formula & space group & theory & remark & heat of formation [eV atom⁻¹] \\
\hline
RuNi2Si4 & R-3m & PBEsol & - & -0.42 \\
MgNi2Ga & Fm-3m & r²SCAN & - & -0.30 \\
Co$_{4}$V$_{3}$TiSi$_{4}$ & Pm, monoclinic & PET-OMat-S (machine-learned potential) & - & -0.65 \\
PbSc$_{2}$Sb & Cmcm, orthorhombic & PBEsol & - & -0.70 \\
PdNb$_{2}$ & Fmmm, orthorhombic & RPA@r2SCAN & - & -0.24 \\
TaNiBa$_{4}$O$_{8}$ & Cmmm, orthorhombic & PBEsol & - & -2.62 \\
AlAuSc & P$\bar{6}$2m, hexagonal & LDA & doubtful: it includes the strain energy of another functional's geometry & -0.83 \\
Ga$_{5}$FeY$_{3}$ & P$\bar{6}$2m, hexagonal & r²SCAN & doubtful & -0.60 \\